Calculated properties

Calculations on SiGe (F-43m) with Mn on 1.56% of the Ge sites (3.7×10²⁰ cm⁻³) (ordered alloy, periodic array of neutral dopants, at the undoped r2SCAN lattice, no spin-orbit coupling) with DFT (r2SCAN) (remark: not checked against measurements; its carriers are neither clearly free nor bound; the valence band edge is ill-defined) yield a centroid of the majority-spin Mn d resonance in the valence band relative to E_VBM of -0.050 eV, a bottom of the majority-spin Mn d level in the valence band (above the valence band edge) of -0.060 eV, a top of the majority-spin Mn d level in the valence band above the valence band edge of -0.04 eV, a percentage filling of the majority-spin Mn-d level within the valence band of 95 % and a share on Mn of the majority-spin Mn d level in the valence band of 30 %.